First-principles data

Q: What does HSE06 give for In2Si2O7 (C2/m)?
A: The calculated largest gap near E<sub>F</sub> is 4.716 eV and the calculated highest occupied to lowest unoccupied eigenvalue gap is 4.716 eV.

Experiment gives undoped Ca2Sn (Pnma) a band gap of 0.9 eV (298 K, from conductivity slope or optical absorption edge, not stated which).
Task: estimate the GW (G0W0@HSE06) result for a Si substitutional on Sn in antifluorite dicalcium stannide (site fraction 1/8).
Answer: calculated largest gap near E<sub>F</sub> 0.975 eV and calculated highest occupied to lowest unoccupied eigenvalue gap 0.975 eV